Electrons as charge carriers in ammonium aluminum carbonate hydroxide (NH4Al(CO3)(OH)2) [Pnma] was studied in r2SCAN + SOC, where its Seebeck coefficient at 600 K (doping 1e+18 per cm³) equals -533 μV/K, its Seebeck coefficient at 600 K (doping 1e+19 per cm³) equals -337 μV/K, its Seebeck coefficient at 600 K (doping 1e+20 per cm³) equals -161 μV/K and its Seebeck coefficient at 600 K (doping 1e+21 per cm³) equals -63 μV/K.
Within r2SCAN+U, LaCrIrO6 [P-31c] is found to have a rms displacement at 298 K (La, c) of 0.070 Å, a rms displacement at 298 K (La, perpendicular to c) of 0.094 Å, a rms displacement at 298 K (Cr, c) of 0.078 Å, a rms displacement at 298 K (Cr, perpendicular to c) of 0.067 Å, a rms displacement at 298 K (Ir, c) of 0.072 Å and a rms displacement at 298 K (Ir, perpendicular to c) of 0.061 Å.